formula  system  method  result
second activated complex formed as water breaks the Ge–O bond of Ge(OH)3-OGe(OH)3 (a cluster mimicking GeO2) with the help of NH3 in an aqueous medium  3 further explicit waters, etchant at 1 mol/L, associative path; at this point: Ge-O breaks  ωB97M-V/SMD//B3LYP-D4  Ge-O Wiberg bond order (bond to the leaving group) 0.16; intrinsic atomic orbital charge on the central Ge 1.74 e; intrinsic atomic orbital charge on the leaving O -0.99 e
third transition state in the aqueous cleavage of the Ge-O bond of Ge(OH)3-OGe(OH)3 (a cluster model of GeO2) by acetic acid  3 further explicit waters, etchant at 1 mol/L, associative path; at this point: Ge-O breaks  ωB97M-V/SMD//B3LYP-D4  Ge-O Wiberg bond order (bond to the leaving group) 0.17; intrinsic atomic orbital charge on the central Ge 1.75 e; intrinsic atomic orbital charge on the leaving O -0.83 e
GeO2 model cluster GeCl(OH)2-OGeH3 at the third transition state of its germanium–oxygen bond cleavage by HCl in aqueous medium  3 further explicit waters, etchant at 1 mol/L, its parts already together, associative path; at this point: Ge-O breaks  ωB97M-V/SMD//B3LYP-D4  Ge-O Wiberg bond order (bond to the leaving group) 0.17; intrinsic atomic orbital charge on the central Ge 1.43 e; intrinsic atomic orbital charge on the leaving O -0.83 e
TS1 (GeH2(SiH3)-OH + H3PO4, Ge–O cleavage, SiGe cluster model, aq.)  3 further explicit waters, etchant at 1 mol/L, associative path; at this point: Ge-O forms and H transfer  ωB97M-V/SMD//B3LYP-D4  Ge-O Wiberg bond order (bond to the leaving group) 0.53; intrinsic atomic orbital charge on the central Ge 0.62 e; intrinsic atomic orbital charge on the leaving O -0.80 e; Ge-O Wiberg bond order (forming bond) 0.18
Ge(OH)3-OGeH3 cluster model of GeO2 at the second transition state of Ge–O cleavage by F⁻(aq)  3 further explicit waters, etchant at 1 mol/L, associative path; at this point: 2 H transfers  ωB97M-V/SMD//B3LYP-D4  Ge-O Wiberg bond order (bond to the leaving group) 0.38; intrinsic atomic orbital charge on the central Ge 1.74 e; intrinsic atomic orbital charge on the leaving O -0.82 e
the second transition state in the aqueous cleavage of the Ge-O bond of GeCl2(OH)-OGeH3 (a cluster model of GeO2) by OH⁻  3 further explicit waters, etchant at 1 mol/L, associative path; at this point: Ge-O forms  ωB97M-V/SMD//B3LYP-D4  Ge-O Wiberg bond order (bond to the leaving group) 0.65; intrinsic atomic orbital charge on the central Ge 1.44 e; intrinsic atomic orbital charge on the leaving O -0.93 e; Ge-O Wiberg bond order (forming bond) 0.13
third transition state in the aqueous cleavage of the Ge-O bond of Ge(OH)F2-OGe(OH)3 (a cluster model of GeO2) by acid hydrolysis with H3O⁺  3 further explicit waters, etchant at 1 mol/L, associative path; at this point: H transfer  ωB97M-V/SMD//B3LYP-D4  Ge-O Wiberg bond order (bond to the leaving group) 0.50; intrinsic atomic orbital charge on the central Ge 1.80 e; intrinsic atomic orbital charge on the leaving O -0.84 e
third intermediate in the aqueous cleavage of the Ge-O bond of Ge(OH)2F-OSiH3 (a cluster model of SiGe's oxide) by HF  3 further explicit waters, etchant at 1 mol/L, associative path; at this point: adduct  ωB97M-V/SMD//B3LYP-D4  Ge-O Wiberg bond order (bond to the leaving group) 0.54; intrinsic atomic orbital charge on the central Ge 1.76 e; intrinsic atomic orbital charge on the leaving O -0.95 e
the first transition state in the aqueous cleavage of the Ge-O bond of Ge(GeH3)3-OGeH3 (a cluster model of germanium's native oxide) by OH⁻  3 further explicit waters, etchant at 1 mol/L, associative path; at this point: Ge-O forms and H transfer  ωB97M-V/SMD//B3LYP-D4  Ge-O Wiberg bond order (bond to the leaving group) 0.67; intrinsic atomic orbital charge on the central Ge 0.45 e; intrinsic atomic orbital charge on the leaving O -0.97 e; Ge-O Wiberg bond order (forming bond) 0.09
first transition state in the aqueous cleavage of the Ge-O bond of Ge(OH)3-OH by H3PO4  3 further explicit waters, etchant at 1 mol/L, associative path; at this point: Ge-O forms and H transfer  ωB97M-V/SMD//B3LYP-D4  Ge-O Wiberg bond order (bond to the leaving group) 0.76; intrinsic atomic orbital charge on the central Ge 1.74 e; intrinsic atomic orbital charge on the leaving O -0.87 e; Ge-O Wiberg bond order (forming bond) 0.38
second intermediate in the aqueous cleavage of the Ge-O bond of Ge(OH)3-OH by HF with H3O⁺  3 further explicit waters, etchant at 1 mol/L, its parts already together, associative path; at this point: adduct  ωB97M-V/SMD//B3LYP-D4  Ge-O Wiberg bond order (bond to the leaving group) 0.72; intrinsic atomic orbital charge on the central Ge 1.80 e; intrinsic atomic orbital charge on the leaving O -0.83 e; Ge-F Wiberg bond order (new bond) 0.53
second transition state in the aqueous cleavage of the Ge-O bond of Ge(OH)3-OH by H2O2 (keeping its O-O bond)  3 further explicit waters, etchant at 1 mol/L, associative path; at this point: H transfer  ωB97M-V/SMD//B3LYP-D4  Ge-O Wiberg bond order (bond to the leaving group) 0.51; intrinsic atomic orbital charge on the central Ge 1.73 e; intrinsic atomic orbital charge on the leaving O -0.78 e
the second transition state in the aqueous cleavage of the Ge-O bond of Ge(OH)3-OGe(OH)3 (a cluster model of GeO2) by acid hydrolysis with H3O⁺  3 further explicit waters, etchant at 1 mol/L, associative path; at this point: H transfer  ωB97M-V/SMD//B3LYP-D4  Ge-O Wiberg bond order (bond to the leaving group) 0.51; intrinsic atomic orbital charge on the central Ge 1.75 e; intrinsic atomic orbital charge on the leaving O -0.83 e
first intermediate in the aqueous cleavage of the Ge-O bond of Ge(GeH3)3-OH (a cluster model of germanium) by HF2⁻  3 further explicit waters, etchant at 1 mol/L, associative path; at this point: adduct  ωB97M-V/SMD//B3LYP-D4  Ge-O Wiberg bond order (bond to the leaving group) 0.17; intrinsic atomic orbital charge on the central Ge 0.48 e; intrinsic atomic orbital charge on the leaving O -0.80 e; Ge-F Wiberg bond order (new bond) 0.47
second intermediate along the reaction coordinate for Ge–O cleavage by OH⁻ in water (GeO2 modeled as a GeCl3-OGeH3 cluster)  3 further explicit waters, etchant at 1 mol/L, associative path; at this point: adduct  ωB97M-V/SMD//B3LYP-D4  Ge-O Wiberg bond order (bond to the leaving group) 0.66; intrinsic atomic orbital charge on the central Ge 1.32 e; intrinsic atomic orbital charge on the leaving O -0.91 e
first transition state in the aqueous cleavage of the Ge-O bond of Ge(OH)2F-OSiH3 (a cluster model of SiGe's oxide) by HCl  3 further explicit waters, etchant at 1 mol/L, its parts already together, associative path; at this point: Ge-Cl forms  ωB97M-V/SMD//B3LYP-D4  Ge-O Wiberg bond order (bond to the leaving group) 0.79; intrinsic atomic orbital charge on the central Ge 1.84 e; intrinsic atomic orbital charge on the leaving O -0.96 e; Ge-Cl Wiberg bond order (forming bond) 0.08
the first intermediate in the aqueous cleavage of the Ge-O bond of GeCl3-OGeH3 (a cluster model of GeO2) by H3PO4  3 further explicit waters, etchant at 1 mol/L, associative path; at this point: adduct  ωB97M-V/SMD//B3LYP-D4  Ge-O Wiberg bond order (bond to the leaving group) 0.75; intrinsic atomic orbital charge on the central Ge 1.27 e; intrinsic atomic orbital charge on the leaving O -0.90 e
intermediate in the aqueous cleavage of the Ge-O bond of Ge(GeH3)3-OH (a cluster model of germanium) by HF with H3O⁺  3 further explicit waters, etchant at 1 mol/L, its parts already together, associative path; at this point: adduct  ωB97M-V/SMD//B3LYP-D4  Ge-O Wiberg bond order (bond to the leaving group) 0.18; intrinsic atomic orbital charge on the central Ge 0.44 e; intrinsic atomic orbital charge on the leaving O -0.75 e; Ge-F Wiberg bond order (new bond) 0.42
second intermediate in the aqueous cleavage of the Ge-O bond of Ge(OH)F2-OGe(OH)3 (a cluster model of GeO2) by F⁻  3 further explicit waters, etchant at 1 mol/L, associative path; at this point: adduct  ωB97M-V/SMD//B3LYP-D4  Ge-O Wiberg bond order (bond to the leaving group) 0.62; intrinsic atomic orbital charge on the central Ge 1.80 e; intrinsic atomic orbital charge on the leaving O -0.97 e
first intermediate in the aqueous cleavage of the Ge-O bond of Ge(OH)3-OH by H2O2 (keeping its O-O bond)  3 further explicit waters, etchant at 1 mol/L, associative path; at this point: adduct  ωB97M-V/SMD//B3LYP-D4  Ge-O Wiberg bond order (bond to the leaving group) 0.55; intrinsic atomic orbital charge on the central Ge 1.72 e; intrinsic atomic orbital charge on the leaving O -0.82 e
third transition state in the aqueous cleavage of the Ge-O bond of Ge(OH)3-OH by F⁻  3 further explicit waters, etchant at 1 mol/L, associative path; at this point: Ge-O breaks and H transfer  ωB97M-V/SMD//B3LYP-D4  Ge-O Wiberg bond order (bond to the leaving group) 0.29; intrinsic atomic orbital charge on the central Ge 1.75 e; intrinsic atomic orbital charge on the leaving O -0.72 e
second activated complex formed as HF splits the germanium–oxygen bond of Ge(OH)3-OGe(OH)3 (a cluster mimicking GeO2) in aqueous solution  3 further explicit waters, etchant at 1 mol/L, associative path; at this point: H transfer  ωB97M-V/SMD//B3LYP-D4  Ge-O Wiberg bond order (bond to the leaving group) 0.46; intrinsic atomic orbital charge on the central Ge 1.78 e; intrinsic atomic orbital charge on the leaving O -0.84 e
second intermediate in the aqueous cleavage of the Ge-O bond of Ge(OH)3-OGe(OH)3 (a cluster model of GeO2) by NH2OH (by its O)  3 further explicit waters, etchant at 1 mol/L, associative path; at this point: adduct  ωB97M-V/SMD//B3LYP-D4  Ge-O Wiberg bond order (bond to the leaving group) 0.35; intrinsic atomic orbital charge on the central Ge 1.73 e; intrinsic atomic orbital charge on the leaving O -0.81 e
second transition state in the aqueous cleavage of the Ge-O bond of GeH3-OH by HF  3 further explicit waters, etchant at 1 mol/L, associative path; at this point: 2 H transfers  ωB97M-V/SMD//B3LYP-D4  Ge-O Wiberg bond order (bond to the leaving group) 0.51; intrinsic atomic orbital charge on the central Ge 0.82 e; intrinsic atomic orbital charge on the leaving O -0.89 e
intermediate in the aqueous cleavage of the Ge-O bond of Ge(GeH3)3-OGeH3 (a cluster model of germanium's native oxide) by OH⁻  3 further explicit waters, etchant at 1 mol/L, associative path; at this point: adduct  ωB97M-V/SMD//B3LYP-D4  Ge-O Wiberg bond order (bond to the leaving group) 0.45; intrinsic atomic orbital charge on the central Ge 0.46 e; intrinsic atomic orbital charge on the leaving O -0.97 e
third intermediate in the aqueous cleavage of the Ge-O bond of GeCl3-OGeH3 (a cluster model of GeO2) by water  3 further explicit waters, in pure water, associative path; at this point: adduct  ωB97M-V/SMD//B3LYP-D4  Ge-O Wiberg bond order (bond to the leaving group) 0.45; intrinsic atomic orbital charge on the central Ge 1.28 e; intrinsic atomic orbital charge on the leaving O -0.78 e
second transition state in the aqueous cleavage of the Ge-O bond of Ge(OH)3-OGe(OH)3 (a cluster model of GeO2) by H2O2 (keeping its O-O bond)  3 further explicit waters, etchant at 1 mol/L, associative path; at this point: H transfer  ωB97M-V/SMD//B3LYP-D4  Ge-O Wiberg bond order (bond to the leaving group) 0.45; intrinsic atomic orbital charge on the central Ge 1.72 e; intrinsic atomic orbital charge on the leaving O -0.85 e
first transition state in the aqueous cleavage of the Ge-O bond of Ge(GeH3)3-OH (a cluster model of germanium) by H2O2 (keeping its O-O bond)  3 further explicit waters, etchant at 1 mol/L, associative path; at this point: Ge-O forms and 2 H transfers  ωB97M-V/SMD//B3LYP-D4  Ge-O Wiberg bond order (bond to the leaving group) 0.47; intrinsic atomic orbital charge on the central Ge 0.45 e; intrinsic atomic orbital charge on the leaving O -0.90 e; Ge-O Wiberg bond order (forming bond) 0.33
the third transition state in the aqueous cleavage of the Ge-O bond of Ge(OH)F2-OGe(OH)3 (a cluster model of GeO2) by H3PO4  3 further explicit waters, etchant at 1 mol/L, associative path; at this point: H transfer  ωB97M-V/SMD//B3LYP-D4  Ge-O Wiberg bond order (bond to the leaving group) 0.51; intrinsic atomic orbital charge on the central Ge 1.78 e; intrinsic atomic orbital charge on the leaving O -0.86 e
the fourth transition state in the aqueous cleavage of the Ge-O bond of GeCl3-OGeH3 (a cluster model of GeO2) by HF2⁻  3 further explicit waters, etchant at 1 mol/L, associative path; at this point: Ge-O breaks  ωB97M-V/SMD//B3LYP-D4  Ge-O Wiberg bond order (bond to the leaving group) 0.05; intrinsic atomic orbital charge on the central Ge 1.33 e; intrinsic atomic orbital charge on the leaving O -0.82 e
GeF3-OGe(OH)3 cluster model of GeO2 at the second transition state of Ge–O cleavage by F⁻(aq)  3 further explicit waters, etchant at 1 mol/L, associative path; at this point: Ge-O forms  ωB97M-V/SMD//B3LYP-D4  Ge-O Wiberg bond order (bond to the leaving group) 0.70; intrinsic atomic orbital charge on the central Ge 1.89 e; intrinsic atomic orbital charge on the leaving O -0.93 e; Ge-O Wiberg bond order (forming bond) 0.06
the first transition state in the aqueous cleavage of the Ge-O bond of GeH(GeH3)2-OH (a cluster model of germanium) by HF2⁻  3 further explicit waters, etchant at 1 mol/L, associative path; at this point: Ge-F forms and 2 H transfers  ωB97M-V/SMD//B3LYP-D4  Ge-O Wiberg bond order (bond to the leaving group) 0.63; intrinsic atomic orbital charge on the central Ge 0.55 e; intrinsic atomic orbital charge on the leaving O -0.83 e; Ge-F Wiberg bond order (forming bond) 0.09